When a surface Hf atom (bonded to 6 O and H; 1.0 Å below the adsorbate-free surface's top heavy atom) beside reacted SiH3(NiPr2) (split into C6H16NSi (on Hf and O) and H (on Hf)) on clean m-HfO₂(001) (adsorbate coverage of 0.95 per nm²) is calculated with HSE06 ΔSCF on r2SCAN+rVV10 geometries (remark: its lab check passed, but had no case like this; the surface is metastable, as it has a lower form; other products may be lower; less sure for a transition metal in a compound), the core-level Hf 4f7/2 binding-energy shift (relative to the substrate's own line) is -0.23 eV.